First-principles data

formula & symmetry & system & functional & remark & wind effective charge–resistivity product K for current along the hop direction (negative if the atom is pushed with the electrons) [μΩ·cm] \\
\hline
Ru & P63/mmc & jump of one solute Mn atom into a neighboring Ru vacancy, 2.64 Å jump with fractional vector 0.33, 0.67, 0.5 & RPBE + a wind-force scattering model & the same calculation in r2SCAN missed its lab check; its sign is often wrong in transition metals & 48 \\